{"compound": "Mg5In2", "space_group": "C2/m", "system": "+1% biaxial strain parallel to (100)", "method": "PBEsol", "longest Mg–neighbour distance in the first coordination sphere [Å]": 3.818, "ε⊥ (normal to the (100) plane) [%]": -0.885}
{"compound": "Mg5ZnO6", "space_group": "C2/m", "system": "-1% biaxial strain in the (001) plane", "method": "PBE", "longest Mg–neighbour distance in the first coordination sphere [Å]": 2.127, "ε⊥ (normal to the (001) plane) [%]": 0.486}
{"compound": "MgSe2O5", "space_group": "C2/c", "system": "-2.4% axial strain in the [001] direction", "method": "PBEsol", "longest Mg–neighbour distance in the first coordination sphere [Å]": 2.130, "average lateral strain [%]": 0.493}
{"compound": "Mg3SeTe2", "space_group": "Imm2", "system": "+1.5% uniaxial strain along [100]", "method": "PBEsol", "longest Mg–neighbour distance in the first coordination sphere [Å]": 2.791, "average lateral strain [%]": -0.547}
{"compound": "MgZnSe2", "space_group": "Cm", "system": "+1.2% axial strain in the [001] direction", "method": "PBEsol", "longest Mg–neighbour distance in the first coordination sphere [Å]": 2.595, "average lateral strain [%]": -0.404}
{"compound": "Mg4SnSiO8", "space_group": "P2/m", "system": "at 6 GPa", "method": "PBE", "longest Mg–neighbour distance in the first coordination sphere [Å]": 2.271, "relative change in volume ΔV/V0 [%]": -4.494}
{"compound": "Mg3Mn4O7", "space_group": "Immm", "system": "-2.4% biaxial strain in the (100) plane", "method": "PBEsol", "longest Mg–neighbour distance in the first coordination sphere [Å]": 2.170, "ε⊥ (normal to the (100) plane) [%]": 1.772}
{"compound": "MgPtTiO4", "space_group": "Imma", "method": "PBEsol", "longest Mg–neighbour distance in the first coordination sphere [Å]": 2.062}
{"compound": "MgSc6HfO12", "space_group": "C2", "system": "-0.5% biaxial strain parallel to (001)", "method": "PBE", "longest Mg–neighbour distance in the first coordination sphere [Å]": 2.368, "ε⊥ (normal to the (001) plane) [%]": 0.686}
{"compound": "MgZn7O8", "space_group": "C2/m", "system": "-1% biaxial strain parallel to (001)", "method": "PBEsol", "longest Mg–neighbour distance in the first coordination sphere [Å]": 2.127, "ε⊥ (normal to the (001) plane) [%]": 1.042}
{"compound": "Mg3Hg3Se5S", "space_group": "Cm", "system": "+1% biaxial strain parallel to (001)", "method": "PBE", "longest Mg–neighbour distance in the first coordination sphere [Å]": 2.637, "ε⊥ (normal to the (001) plane) [%]": -0.810}
{"compound": "MgZn5S6", "space_group": "Cm", "system": "at 2 GPa", "method": "PBE", "longest Mg–neighbour distance in the first coordination sphere [Å]": 2.428, "relative change in volume ΔV/V0 [%]": -2.796}
{"compound": "Mg3Zn3Al4N8", "space_group": "C2", "system": "-3% uniaxial strain along [010]", "method": "r²SCAN", "longest Mg–neighbour distance in the first coordination sphere [Å]": 2.419, "average lateral strain [%]": 1.326}
{"compound": "MgCd2STe2", "space_group": "Imm2", "method": "PBE", "longest Mg–neighbour distance in the first coordination sphere [Å]": 2.796}
{"compound": "Mg2Cd2SSeTe2", "space_group": "Pmm2", "system": "-1% biaxial strain in the (001) plane", "method": "r²SCAN", "longest Mg–neighbour distance in the first coordination sphere [Å]": 2.770, "ε⊥ (normal to the (001) plane) [%]": 1.440}
{"compound": "MgZn2Te3", "space_group": "Imm2", "system": "+3% biaxial strain parallel to (001)", "method": "r²SCAN", "longest Mg–neighbour distance in the first coordination sphere [Å]": 2.822, "ε⊥ (normal to the (001) plane) [%]": -3.573}